monoclinic InGaSc2O6 in Cm was studied in DFT (LDA), where its enthalpy of formation equals -2.85 eV/atom. Within DFT-PBE, monoclinic Co2GeSi in P21 (remark: doubtful: it includes the strain energy of another functional's geometry) is found to have an enthalpy of formation of -0.34 eV/atom. trigonal InAlPSb in P3m1 was studied in PBE+D3(BJ) (remark: doubtful: it includes the strain energy of another functional's geometry), where its enthalpy of formation equals -0.08 eV/atom. Within r2SCAN+rVV10, a sheet of TiAsCl in P3m1 (1 layer) is found to have an enthalpy of formation of -1.06 eV/atom. A nanosheet of rhombohedral GeBiSbTe4 in R3m (1L) was studied in optB86b-vdW (remark: doubtful: it includes the strain energy of another functional's geometry), where its enthalpy of formation equals -0.11 eV/atom. monoclinic VPtSe2Te2 in Cm was studied in vdW-DF-cx (remark: doubtful: it includes the strain energy of another functional's geometry), where its enthalpy of formation equals -0.38 eV/atom. A nanosheet of rhombohedral InTe (indium monotelluride) in R3m (1L) was studied in r2SCAN+D3(BJ) (remark: doubtful: it includes the strain energy of another functional's geometry), where its enthalpy of formation equals -0.39 eV/atom. Within SevenNet-l3i5 (machine-learned potential), rhombohedral YTiO3 in R3c is found to have an enthalpy of formation of -3.17 eV/atom. cubic Mg4Te3Se in P-43m was studied in r2SCAN+D3(BJ) (remark: doubtful: it includes the strain energy of another functional's geometry), where its enthalpy of formation equals -1.12 eV/atom. Within rev-vdW-DF2, 2H-SnS2 in P-3m1 is found to have an enthalpy of formation of -0.51 eV/atom. When it is measured, the formation enthalpy is -153.55 kJ/mol, or -0.53049 eV/atom (298 K). orthorhombic Ti4W2NbMoSi8 in Amm2 was studied in DFT-PBEsol (remark: doubtful: it includes the strain energy of another functional's geometry), where its enthalpy of formation equals -0.43 eV/atom. Within SevenNet-0 (machine-learned potential), rhombohedral In2BiGaO6 in R3 is found to have an enthalpy of formation of -1.54 eV/atom. Within SevenNet-l3i5 (machine-learned potential), orthorhombic AuInAsCl in Pmn21 is found to have an enthalpy of formation of -0.23 eV/atom. Within SevenNet-0 (machine-learned potential), orthorhombic TiIn3 in Imm2 is found to have an enthalpy of formation of -0.08 eV/atom. monoclinic LiMg2Sn in Cm was studied in DFT (LDA), where its enthalpy of formation equals -0.17 eV/atom. ScVSi2 in Pmn21 was studied in DFT-PBE, where its enthalpy of formation equals -0.61 eV/atom. Nb2O5 in Pmmn was studied in SevenNet-0+D3(BJ) (machine-learned potential), where its enthalpy of formation equals -2.53 eV/atom. Measurements on Nb2O5 (phase not stated) find a formation enthalpy of -455.2 kcal/mol, or -2.82 eV/atom (298 K, combustion calorimetry). trigonal Ga3ScAl2N6 in P31m was studied in DFT-PBE, where its enthalpy of formation equals -0.96 eV/atom. Within PET-OMAD-S (machine-learned potential), a sheet of SnSb2S2Te2 in R3m (1 layer) (remark: doubtful: it includes the strain energy of another functional's geometry) is found to have an enthalpy of formation of -0.19 eV/atom. Within AM05, orthorhombic PdNiGe2 in Pmn21 (remark: doubtful: it includes the strain energy of another functional's geometry) is found to have an enthalpy of formation of -0.41 eV/atom. Within PET-MAD-S 1.6 (machine-learned potential), Pd2Sb2TeSe in P21 is found to have an enthalpy of formation of -0.39 eV/atom. Within PET-OMAD-S (machine-learned potential), In4B2As5P in P1 is found to have an enthalpy of formation of 0.00 eV/atom. cubic Cs2InAlCl6 in Fm-3m was studied in DFT-PBE, where its enthalpy of formation equals -1.64 eV/atom. rhombohedral CdMgZn4O6 in R3 was studied in DFT-r2SCAN (remark: doubtful: it includes the strain energy of another functional's geometry), where its enthalpy of formation equals -1.78 eV/atom.